Simulation summary

1. In2TeS2 (space group I41md), (211) surface: r2SCAN+rVV10 (remark: may be polar) E_surf 0.60 J m⁻²
2. MnOs3 (space group P63/mmc), (0001) surface: r2SCAN meta-GGA E_surf 2.67 J m⁻²
3. Y6Ni2Rh (space group Immm), (100) surface, non-spin-polarized: r2SCAN meta-GGA E_surf 1.19 J m⁻²
4. Mn2Pd5Zn (space group Pbam), (001) surface: r2SCAN meta-GGA E_surf 1.65 J m⁻²
5. PdRhO2 (space group R-3m), (11-23) surface: r2SCAN meta-GGA E_surf 1.62 J m⁻²
6. As2Se2S (space group C2/m), (20-1) surface: r2SCAN+rVV10 E_surf 0.32 J m⁻²
7. Li2CaSiS4 (space group I-42m), (110) surface: r2SCAN meta-GGA E_surf 0.52 J m⁻²
8. manganese telluride (MnTe) (space group F-43m), (111) surface: r2SCAN meta-GGA (remark: may be polar) E_surf 0.50 J m⁻²